Simulation summary

Ga3Al2Sb3Bi2 (R3m), +2% biaxial strain in the (0001) plane by DFT-PBEsol -> a-axis lattice constant 4.481 Å, c lattice constant 53.23 Å, density 5.633 g/cm³, mean nearest-neighbour distance 2.691 Å, distance from gallium to the closest atom in its first coordination shell 2.655 Å, distance from gallium to the furthest atom in its first coordination sphere 2.739 Å
SnGe3Se4 (Pm) by rev-vdW-DF2 -> cell volume per atom 24.5 Å³ per atom
Ga3AlP4 (Cm), +1% biaxial strain in the (010) plane by DFT (r2SCAN) -> cell volume per atom 20.6 Å³ per atom
MnNiAg2 (P4/mmm), on the lattice of MnNiZn2 by DFT-PBEsol -> net spin moment 0.84 Bohr magnetons per atom